MS-B86bl gives antimony incorporated on the platinum sublattice in triclinic TiSnPt<sub>2</sub>Se<sub>8</sub> (P-1, no. 2) (1/4 substitution) an average DOS within approximately ±0.4 eV of the Fermi level of 0.242 states/eV per atom. vdW-DF-cx predicts that Nb2WMoSe8 (P3m1) has an average DOS within approximately ±0.4 eV of the Fermi level of 0.401 states/eV per atom. MACE-MPA-0 (machine-learned potential) gives a neutral titanium vacancy defect (next to 8 Ti) in cubic Ti<sub>3</sub>In (Fm-3m, no. 225) (Ti-rich environment, 32 atoms per supercell) an E<sub>f</sub> of 0.89 eV. r2SCAN meta-GGA predicts that a neutral Zr vacancy (site 2 of 2) in MgZr3N (Pmmm) (30-atom cell, from the pure elements) has an E<sub>f</sub> of 2.75 eV. DFT (PBEsol) predicts that a neutral molybdenum antisite on the tungsten site in a sheet of WMoSeTe<sub>3</sub> (cell size N<sub>atoms</sub> = 36) has a theoretical maximum bandgap in the neighbourhood of the Fermi energy of 1.177 eV and a theoretical highest occupied to lowest unoccupied eigenvalue gap of 1.177 eV. HSE06 hybrid DFT predicts that a (010)-oriented surface of orthorhombic HfNb<sub>2</sub>B<sub>4</sub> (Immm, no. 71) (8.3 Å thick film) (remark: doubtful: it includes the strain energy of another functional's geometry) has a surface energy of 4.29 J m⁻². r²SCAN+D3(BJ) predicts that tungsten incorporated on the zinc sublattice in LiNbO3-type zinc tin trioxide (R3c, no. 161) (1/8 substitution) (remark: doubtful: the moment doesn't fit the electron count, so bands are partly filled on this k-mesh) has a total magnetization of the cell of 3.016 Bohr magnetons and a largest local magnetic moment (spin contribution) of 1.612 Bohr magnetons. PET-OMAD-S (machine-learned potential) predicts that cubic TiNb<sub>2</sub>Mo (Fm-3m, no. 225) has an average volume per atom of 16.4 A^3/atom.